Q: What does a collision-limit estimate on CCSD(T)//PBE0-D3(BJ) give for the gas-phase reaction SiF3(OEt) → SiF3 + OEt (remark: not checked against measurements)?
A: The maximum possible log10 k∞ at 200 °C, k∞ in s⁻¹ is -39.3, the maximum possible log10 k∞ at 300 °C, k∞ in s⁻¹ is -28.9 and the maximum possible log10 k∞ at 400 °C, k∞ in s⁻¹ is -21.7.

Task: estimate the a collision-limit estimate on ωB97M(2)//PBE0-D3(BJ) result for the gas-phase reaction ReCp(CO)2(CNMe) → ReCp(CO)2 + CNMe (CNMe: methyl isocyanide) (remark: not checked against measurements).
Answer: maximum possible log10 k∞ at 200 °C, k∞ in s⁻¹ -14.6, maximum possible log10 k∞ at 300 °C, k∞ in s⁻¹ -8.9 and maximum possible log10 k∞ at 400 °C, k∞ in s⁻¹ -5.0